Simulation summary

According to r2SCAN, a suspended (001)-oriented film, 0.59 nm in thickness, of tantalum monoarsenide (TaAs) (I4₁md) (4 atomic planes, top and bottom surfaces differ, upper one terminated by Ta) (remark: magnetic here, unlike the bulk, perhaps spuriously) has a relaxed interlayer distance between layers 1 and 2 from the top of 0.495 angstrom, a relaxed interlayer distance between layers 2 and 3 from the top of 2.061 angstrom and a relaxed interlayer distance between layers 3 and 4 from the top of 1.043 angstrom.
At the PBEsol level, a suspended (110)-oriented film, 0.42 nm in thickness, of platinum (Pt) (Fm3̄m) (3 monolayers) shows a relaxed interlayer distance between layers 1 and 2 from the top of 1.288 angstrom and a relaxed interlayer distance between layers 2 and 3 from the top of 1.288 angstrom.
According to r2SCAN, a suspended (001)-oriented film, 0.59 nm in thickness, of niobium monoarsenide (NbAs) (I4₁md) (4 atomic layers thick, inequivalent surfaces, Nb-terminated top covered by an ordered nitrogen overlayer at 8.3 atoms nm⁻²) has a relaxed interlayer distance between layers 1 and 2 from the top of 1.227 angstrom, a relaxed interlayer distance between layers 2 and 3 from the top of 1.930 angstrom and a relaxed interlayer distance between layers 3 and 4 from the top of 0.984 angstrom.
At the r2SCAN level, a suspended (110)-oriented film, 0.67 nm in thickness, of molybdenum (Mo) (Im3̄m) (3 atomic layers thick, top surface covered by an ordered chlorine overlayer at 7.1 atoms nm⁻²) shows a relaxed interlayer distance between layers 1 and 2 from the top of 2.196 angstrom and a relaxed interlayer distance between layers 2 and 3 from the top of 2.152 angstrom.
At the r2SCAN level, a suspended (101)-oriented film, 1.78 nm in thickness, of tungsten silicide (WSi₂) (I4/mmm) (18 atomic planes, both surfaces ending in Si 0.99 Å above the adjacent W plane as cut) shows a relaxed interlayer distance between layers 1 and 2 from the top of 0.959 angstrom, a relaxed interlayer distance between layers 2 and 3 from the top of 0.868 angstrom and a relaxed interlayer distance between layers 3 and 4 from the top of 1.012 angstrom.
According to r2SCAN, a suspended (111)-oriented film, 0.62 nm in thickness, of nickel disilicide (NiSi₂) (Fm3̄m) (6 atomic planes, both surfaces ending in Si 0.78 Å above the adjacent Ni plane as cut, ordered H overlayer adsorbed on the upper surface at a coverage of 8 atoms nm⁻²) (remark: magnetic here, unlike the bulk, perhaps spuriously) has a relaxed interlayer distance between layers 1 and 2 from the top of 0.843 angstrom, a relaxed interlayer distance between layers 2 and 3 from the top of 0.508 angstrom and a relaxed interlayer distance between layers 3 and 4 from the top of 1.768 angstrom.
According to r2SCAN, a free-standing 1.1 nm thick (111) film of Rh (Fm-3m) (5 atomic layers, with 8 N atoms/nm² adsorbed in an ordered layer on the top face) (remark: magnetic here, unlike the bulk, perhaps spuriously; the adsorbed layer is unstable against desorbing as molecules) has a relaxed interlayer distance between layers 1 and 2 from the top of 2.283 angstrom, a relaxed interlayer distance between layers 2 and 3 from the top of 2.190 angstrom and a relaxed interlayer distance between layers 3 and 4 from the top of 2.181 angstrom.
At the r2SCAN level, a suspended (110)-oriented film, 0.78 nm in thickness, of trimolybdenum silicide (Mo₃Si) (Pm3̄n) (9-layer slab, Si-terminated on both sides) shows a relaxed interlayer distance between layers 1 and 2 from the top of 0.557 angstrom, a relaxed interlayer distance between layers 2 and 3 from the top of 0.921 angstrom and a relaxed interlayer distance between layers 3 and 4 from the top of 0.882 angstrom.
According to r2SCAN, a suspended (111)-oriented film, 0.46 nm in thickness, of wolfram (W) (Im3̄m) (5 monolayers) has a relaxed interlayer distance between layers 1 and 2 from the top of 0.713 angstrom, a relaxed interlayer distance between layers 2 and 3 from the top of 0.860 angstrom and a relaxed interlayer distance between layers 3 and 4 from the top of 0.860 angstrom.
According to r2SCAN, a suspended (110)-oriented film, 0.99 nm in thickness, of copper dialuminide (CuAl₂) (I4/mcm) (ordered hydrogen adsorption at 4.9 atoms/nm² on the upper face of a slab of 9 atomic planes, each side ending in Al initially 1.35 Å from the Al plane beneath) has a relaxed interlayer distance between layers 1 and 2 from the top of 1.420 angstrom, a relaxed interlayer distance between layers 2 and 3 from the top of 0.682 angstrom and a relaxed interlayer distance between layers 3 and 4 from the top of 0.821 angstrom.
According to r2SCAN, a suspended (100)-oriented film, 0.77 nm in thickness, of nickel monosilicide (NiSi) (Pnma) (12 atomic planes, both surfaces ending in Si 0.87 Å above the adjacent Ni plane as cut, ordered Cl overlayer adsorbed on the upper surface at a coverage of 5.4 atoms nm⁻²) has a relaxed interlayer distance between layers 1 and 2 from the top of 0.738 angstrom, a relaxed interlayer distance between layers 2 and 3 from the top of 0.139 angstrom and a relaxed interlayer distance between layers 3 and 4 from the top of 0.795 angstrom.
According to r2SCAN, a suspended (110)-oriented film, 2.23 nm in thickness, of nickel monoaluminide (NiAl) (Pm3̄m) (11 monolayers) has a relaxed interlayer distance between layers 1 and 2 from the top of 2.016 angstrom, a relaxed interlayer distance between layers 2 and 3 from the top of 2.014 angstrom and a relaxed interlayer distance between layers 3 and 4 from the top of 2.029 angstrom.
According to r2SCAN, a free-standing 1.8 nm thick (111) film of RhAl (Pm-3m) (21 atomic layers, both faces Al-terminated) has a relaxed interlayer distance between layers 1 and 2 from the top of 0.864 angstrom, a relaxed interlayer distance between layers 2 and 3 from the top of 0.631 angstrom and a relaxed interlayer distance between layers 3 and 4 from the top of 1.076 angstrom.
According to r2SCAN, a suspended (100)-oriented film, 0.4 nm in thickness, of aluminium (Al) (Fm3̄m) (2 monolayers) has a relaxed interlayer distance between layers 1 and 2 from the top of 2.048 angstrom.
At the r2SCAN level, a suspended (100)-oriented film, 1.16 nm in thickness, of iridium (Ir) (Fm3̄m) (6 atomic layers thick, top surface covered by an ordered fluorine overlayer at 6.7 atoms nm⁻²) shows a relaxed interlayer distance between layers 1 and 2 from the top of 1.858 angstrom, a relaxed interlayer distance between layers 2 and 3 from the top of 1.929 angstrom and a relaxed interlayer distance between layers 3 and 4 from the top of 1.939 angstrom.
At the r2SCAN level, a suspended (001)-oriented film, 0.62 nm in thickness, of Ru₂Si (Pnma) (10 atomic planes, both surfaces ending in Si 0.24 Å above the adjacent Ru plane as cut) shows a relaxed interlayer distance between layers 1 and 2 from the top of 0.106 angstrom, a relaxed interlayer distance between layers 2 and 3 from the top of 0.841 angstrom and a relaxed interlayer distance between layers 3 and 4 from the top of 0.524 angstrom.